Calculated properties

## bare Cu(111) vs. the (0001) face of β-Si3N4 with 6.0 OH and 6.0 NH per nm², initial uptake of tetrakis(tert-butoxo)hafnium with no inhibitor, p_precursor = 10 Pa
transition-state theory on rev-vdW-DF2//r2SCAN+rVV10 (no better than guessing on published processes) results
remark: this method missed its lab check on sticking probabilities; first steps on ideal surfaces, not a film's selectivity; the limits are for a further step that takes 1 s or no time; the slab has a lower form; this approach missed its lab check on selectivity
lower limit of log10(uptake rate on Cu(111) / uptake rate on hydroxylated Si3N4) at 250 °C: -0.8
lower limit of log10(uptake rate on Cu(111) / uptake rate on hydroxylated Si3N4) at 350 °C: -2.1
log₁₀ of uptake rate on Cu(111) over hydroxylated Si3N4 (upper limit, 250 °C): 2.1
log₁₀ of uptake rate on Cu(111) over hydroxylated Si3N4 (upper limit, 350 °C): 2.2